Al2PI2Br (No. 82) by PBE0 => average volume per atom 31.4 Å^3/atom
Ga15AlSn7SiO40 (No. 6) by r²SCANh => average volume per atom 11.6 Å^3/atom